Calculated properties

Calculations on MgSnO2 (Pmm2) (ordered Pmm2 structure with 67% unlike-atom pairs) with r2SCAN+D3(BJ) yield an energy relative to the Imma order of 14.24 meV/atom.